Simulation summary

Ag7AuCuSn2 (Cm)
functional: DFT (r2SCAN)
average bond length from Au to its 9 closest atoms: 2.949 Å
average bond length from Ag to its 9 closest atoms: 2.914 Å